We ran DFT-r2SCAN on FeB-type manganese monoboride and found that its computed band gap E_g is 0.00 eV. Experiment gives it a band gap of 0 eV (a metal, no gap). We ran DFT-r2SCAN on hexagonal ZrHfO₂(10-12) surface (#174) and found that its E_surf is 1.65 J m⁻². When rhombohedral SrBa₃O₄ (#166) is calculated with DFT-HSE06, the computed band gap E_g is 3.58 eV. When half-Heusler PtHfGe(110) surface (#216) is calculated with r2SCAN+rVV10, the IE (semilocal DFT) is 4.57 eV and the electron affinity χ from a semilocal functional is 3.28 eV. We ran DFT-PBEsol on triclinic Na₈O₁₀P₂ (#2) and found that its computed band gap E_g is 2.86 eV. We ran RPBE on orthorhombic Os₂LaB₂(111) surface (#70) and found that its non-dissociative N₂ adsorption energy with the RPBE functional is -1.05 eV. We ran band alignment (HSE06, as a correction to r2SCAN+rVV10) on orthorhombic SnTi₇Pb₂O₂₀(010) surface (#35) (against: ZnO) and found that its E_CBM − E_CBM(ZnO) at the HSE06 level is -1.20 eV, its HSE06 hole injection barrier from ZnO is 1.16 eV and its barrier height min(Φ_e, Φ_h) from ZnO at the HSE06 level is -1.20 eV. When Bi2ThO4S (R-3m) is calculated with r2SCAN+rVV10, the mass density is 9.17 g/cm^3, the formation energy with respect to competing phases is 40 meV/atom and the cohesive energy E_c is 5.49 eV atom⁻¹. We ran VASP (r2SCAN) on Si:Ga ([Ga] = 2×10¹³ cm⁻³, strain ε = +0.32%) (remark: the next with an even envelope) and found that its energy gap to the next level is 23.6 meV. When GaSe, doped with 10^17.45 cm⁻³ Cd, grown at 750 °C with anion share 1 is calculated with HSE06 defect and phase energies in mass action, the decimal logarithm of the solubility in atoms per cubic centimetre is 16.74 and the supersaturation Δμ is 0.266 eV. We ran r2SCAN+rVV10 on the (40-1) surface of Rb2Zn3O4 (C2/c) and found that its E_surf is 0.77 J m⁻². We ran DFT-HSE06 on orthorhombic RhLaGe (#59) and found that its computed band gap E_g is 0.00 eV. We ran r2SCAN+rVV10 on sulvanite-type copper tantalum selenide (#215) and found that its formation enthalpy is -0.57 eV atom⁻¹. We ran r2SCAN+U ΔSCF, scaled to measurement on Rb2SiF6 (Fm-3m) and found that its absorption energy E_abs of the lowest Eu²⁺ 4f→5d transition is 3.89 eV. We ran r2SCAN+rVV10 on Y3Ni2PdBi3 (Pmm2) and found that its volume is 22.7 Å^3/atom. We ran rev-vdW-DF2 on orthorhombic BiCs₇Te (#38) and found that its formation energy with respect to competing phases is 48 meV/atom and its density of states at the Fermi level is 0.40 per eV per atom.